Computed values

InGaZnO$_{4}$ in the amorphous phase, O atom (neighbours Ga at 1.94 Å (which has 4 O), Zn at 1.98 Å (5 O), In at 2.16 Å (6 O), In at 2.17 Å (6 O); 2.43 Å from the defect) at interstitial H (charge -1; as H on metal; nearest metals Ga at 1.6 Å, Zn at 1.8 Å, Ga at 2.9 Å, In at 3.0 Å and Ga at 3.2 Å)
functional: HSE06 on r2SCAN geometries
remark: such values missed their lab check; a learned potential made the glass; usually not the lowest form at this charge
electric quadrupole coupling constant C_Q of the O-17 nucleus: 2.45 MHz
asymmetry parameter of the nuclear quadrupole interaction: 0.67

amorphous indium gallium zinc oxide with an atomic ratio of In:Ga:Zn = 1:1:4, O atom (bonded to 1 In, 1 Ga and 1 Zn; 3.02 Å from the defect) at interstitial H (charge -1; as H on metal; nearest metals Zn at 1.6 Å, Zn at 2.0 Å, Zn at 2.5 Å, Zn at 2.7 Å and Zn at 3.1 Å)
functional: r2SCAN
remark: such values missed their lab check; a learned potential made the glass; usually not the lowest form at this charge
electric quadrupole coupling constant C_Q of the O-17 nucleus: 5.00 MHz
asymmetry parameter of the nuclear quadrupole interaction: 0.81